First-principles data

wurtzite gallium(III) nitride [No. 186], N$_\text{i}$-N$_\text{i}$ associate, charge +1, spin 1/2, about C1 symmetry, nucleus: N with 1 N at 1.40 Å and 3 Ga at 1.94 to 2.01 Å, 1.4 Å from the atom with the most spin by DFT-HSE06 -> principal ¹⁴N hyperfine value (smallest in size) -3.05 MHz, principal ¹⁴N hyperfine value (middle in size) -3.33 MHz, principal ¹⁴N hyperfine value (largest in size) 4.27 MHz, core-polarization part of the isotropic ¹⁴N hyperfine coupling -1.68 MHz
inward diffusion of H at the Ru/Si-terminated CsCl-type RuSi(110) surface, 1.4 H nm⁻², initial state: lowest-energy site ≤ 2.15 Å deep, final state: lowest-energy site 2.15–4.3 Å deep by r²SCAN+rVV10 on rescaled rev-vdW-DF2 geometries (remark: not checked against measurements) -> overall barrier (without zero-point energy) 0.79 eV
amorphous phase of Pd$_{80}$Si$_{20}$, without spin polarization, covalent radii sum plus 0.45 Å tolerance for neighbours by DFT-r2SCAN (remark: a learned potential made the glass) -> mean Pd-Pd distance 2.86 Å, mean Pd-Si distance 2.48 Å
amorphous SiO$_{2}$ with 4.1 OH/nm², band of the bend of CH bonded to two C and Hf (the 6th highest in wavenumber of 6 such; 3 modes per cell) at the reacting site after the step O-H* + O-Hf(C5H5)(NMe2)2* → (O)2Hf(C5H5)(NMe2)* + HNMe2 (earlier: HfCp(NMe2)3 binds at O-H and loses NMe2 as HNMe2), simulation cell of 1.5 nm² by r²SCAN+rVV10 (remark: not checked against measurements; one small patch, and a learned potential made the glass; the product may have lower forms) -> infrared intensity (per cell, field normal to the surface) 82 km/mol
α-aluminium oxide [No. 167], F$_\text{O}$, charge-state-specific ground-state geometry by DFT-HSE06 (remark: not checked against measurements) -> change in formation energy at a hydrostatic volume change of -1.5% (charge -1, Fermi level at the valence band top) 180 meV, change in formation energy at a hydrostatic volume change of +1.5% (charge -1, Fermi level at the valence band top) -185 meV, change in formation energy at -2% biaxial strain in the (001) plane (charge -1, Fermi level at the valence band top) 380 meV, change in formation energy at +2% biaxial strain in the (001) plane (charge -1, Fermi level at the valence band top) -678 meV, change in formation energy at -1% strain under uniaxial stress along [100] in the most favourable orientation (charge -1, Fermi level at the valence band top) 24 meV, change in formation energy at +1% strain under uniaxial stress along [100] in the most favourable orientation (charge -1, Fermi level at the valence band top) -181 meV
h-boron nitride [No. 194], C$_\text{N}$, at the measured lattice, charge 0, spin 1/2, about D3h symmetry, nucleus: B with 2 N at 1.44 Å and 1 C at 1.51 Å, 1.51 Å from the atom with the most spin, mean of 3 alike by DFT-HSE06 (remark: in a test radical the isotropic part was over 25% off the all-electron value) -> principal ¹¹B hyperfine value (smallest in size) -16.4 MHz, principal ¹¹B hyperfine value (middle in size) -17.7 MHz, principal ¹¹B hyperfine value (largest in size) -23.7 MHz, core-polarization part of the isotropic ¹¹B hyperfine coupling -1.06 MHz
bare amorphous InGaZnO4, surface Ga atom (bonded to 3 O, and to C of the adsorbate; 1.8 Å below the adsorbate-free surface's top heavy atom) beside intact adsorbed CO, coverage 0.86 per nm² by HSE06 ΔSCF on r²SCAN+rVV10 geometries (remark: its lab check passed, but had no case like this; one small patch, and a learned potential made the glass; a bond of the surface opens) -> core-level Ga 2p3/2 binding-energy shift (relative to the substrate's own line) -0.19 eV
As_Si at the (011) twin boundary in C54 TiSi$_{2}$, 1 solute atom per 1.13 nm², axes chosen with a < b < c by DFT-PBEsol (remark: not checked against measurements) -> Rice-Wang change in the work of separation per solute atom (negative if embrittling) (solute at its most stable site on either fracture surface) -1.15 eV
breakup of free Ru(CO)$_{4}$(OH$_{2}$)⁺ into the H$_{2}$O⁺ fragment ion and its neutral partner Ru(CO)$_{4}$ by ωB97M-V//ωB97X-D3(BJ) (remark: not checked against measurements) -> dissociation energy at 0 K 6.07 eV
gaseous SiF3(OSiMe3), name: trifluoro(trimethylsiloxy)silane by r²SCAN-D4//ωB97X-D3(BJ) (remark: not checked against measurements) -> vertical ionization energy 10.34 eV, adiabatic ionization energy 9.49 eV
Al3Sc [Pm-3m], In on Sc's site by DFT-r2SCAN (remark: not checked against measurements) -> solution energy (against bulk In and bulk Sc) 3.69 eV
dimerized Si(100)-(2×1) with one terminal Si-Cl bond per dimer atom, etch step (*Si)2SnCl2 → the surface without it + SnCl2(g) (SnCl2 leaving; once the site has reacted with 1 Cl2; Sn in place of the reacting Si atom), in-plane cell area of 1.18 nm² by HSE06-D3(BJ)//r²SCAN+rVV10 (remark: includes the strain of a crowded layer; its k-points omit Γ, so the gap may be too wide) -> calculated gap of the thin slab with its surface states (before the step) 1.77 eV, highest occupied level of the slab (before the step, relative to vacuum) -6.50 eV, lowest unoccupied level of the slab (before the step, relative to vacuum) -4.74 eV, calculated gap of the thin slab with its surface states (after the step, with any gaseous product gone) 1.39 eV, highest occupied level of the slab (after the step, with any gaseous product gone, relative to vacuum) -6.56 eV, lowest unoccupied level of the slab (after the step, with any gaseous product gone, relative to vacuum) -5.17 eV
gas-phase reaction Ta(O)Me3 → Ta(O)Me2 + Me by ωB97M(2)//PBE0-D3(BJ) -> bond dissociation enthalpy at 298 K 342.2 kJ/mol
product complex for the gas-phase ligand-exchange reaction SiHCl$_{3}$ + Al(C$_{2}$H$_{5}$)$_{3}$ → SiCl$_{3}$CH$_{2}$CH$_{3}$ + AlH(C$_{2}$H$_{5}$)$_{2}$, 2S+1 = 1 by ωB97M-V//ωB97X-D3(BJ) (remark: not checked against measurements) -> enthalpy at 298 K relative to the separated reactants -60.3 kJ/mol
gaseous Cu(acac)(C2H4), name: (acetylacetonato)(ethylene)copper by PBE0-D3(BJ)//ωB97X-D3(BJ) (remark: not checked against measurements) -> vertical ionization energy 7.97 eV, adiabatic ionization energy 7.70 eV
CH$_{3}$CH* ⟶ CH$_{2}$CH* + H* at the Ni-terminated (100) facet of δ-phase Ni$_{2}$Si (lattice constants b < a < c) by harmonic transition-state theory on r²SCAN+rVV10//rev-vdW-DF2 (remark: the same calculation in rev-vdW-DF2 missed its lab check on barriers) -> log10 of the forward rate constant in s⁻¹ (200 °C) 11.5, log10 of the forward rate constant in s⁻¹ (300 °C) 11.7, log10 of the forward rate constant in s⁻¹ (400 °C) 11.8, log10 of the backward rate constant in s⁻¹ (300 °C, per site at unit coverages) 9.9